Calculated properties

## (0001) surface of α-quartz (SiO2) with 9.7 geminal silanol groups per nm², Al atom (in C6H20AlN3; bonded to 3 N, and to O of the surface) of reacted Al(NMe2)3 (turned into C6H20AlN3 (with H2 from the slab, on O)), at a coverage of 0.70/nm²
PBEsol ΔSCF on r2SCAN+rVV10 geometries results
remark: not checked against measurements; other products may be lower
core-level Al 2p3/2 binding-energy shift (relative to Al bonded to 3 N in gaseous Al(NMe2)3): 1.44 eV

## 6-layer MoS2 multilayer stacked AbA BcB CaC AbA CaC BcB from the bottom up, anion positions in capital letters, lowest atomic plane first
DFT (LDA) results
remark: not checked against measurements
spacing between the facing atomic planes of layers 1 and 2 (from the bottom): 2.888 Å
spacing between the facing atomic planes of layers 2 and 3 (from the bottom): 2.897 Å
spacing between the facing atomic planes of layers 3 and 4 (from the bottom): 2.899 Å
spacing between the facing atomic planes of layers 4 and 5 (from the bottom): 2.897 Å
spacing between the facing atomic planes of layers 5 and 6 (from the bottom): 2.888 Å

## aqueous cleavage of the Si-N bond of Si(OSiH3)(NH2)2-NHSiH3 (a cluster model of silicon oxynitride) by HO2⁻ (keeping its O-O bond), microsolvated by 3 extra waters, 1 mol/L etchant, associative route
r2SCAN-D4/SMD//B3LYP-D4 results
remark: this method missed its lab check; ωB97M-V's Si-N barriers are far below those from measured etch rates
Gibbs energy barrier at 25 °C (largest rise from the reactants or any minimum reached first): 39.0 kJ/mol
log10 of the Eyring rate per bond in s⁻¹ (25 °C, 1 mol/L of etchant): 6.0

## substrate-free film of 8 cation planes cut parallel to (100) from a halite-type ZnO crystal (Fm-3m), 2×2 slab, coverage of 4 H2O per 36 Å² on each face
r2SCAN+rVV10 results
remark: not checked against measurements
mean bond length of H2O bound to 1 cation (at the surface): 2.09 Å
mean Bader charge of H2O bound to 1 cation (at the surface): 0.00 e